DFT results

r²SCAN gives cleavage through a sheet of interstitial Li in the (10-10) plane of AlN (P63mc) (wurtzite structure, 1.62 Li per nm² or 1 per 4 primitive cells of the plane, neutral cell, cut between atomic planes 1.79 Å apart, with Al and N outermost on both sides) (remark: not checked against measurements) a change in rigid work of separation per Li atom relative to the pure crystal of -4.02 eV, a maximum traction under rigid separation of 38.7 GPa and a peak traction change Δσ_max/σ_max,0 relative to the pure crystal of -13.2 %.
RPBE on rescaled r2SCAN geometries gives brittle cleavage along a (0001) sheet of Li solutes occupying Ru lattice sites in Ru (ruthenium metal) (P63/mmc) (lithium sheet concentration 3.95/nm², equivalent to 1 in every 4 primitive planar cells, neutral supercell, split at an interlayer distance of 2.13 Å) (remark: not checked against measurements) a change in rigid work of separation per Li atom relative to the pure crystal of -1.07 eV, a peak cohesive stress in unrelaxed cleavage, approximated by the stress at r2SCAN's peak-stress opening of 29.6 GPa and an estimated change in peak cohesive stress (σ_max − σ_max,pure)/σ_max,pure at the r2SCAN peak-traction opening of -15.1 %.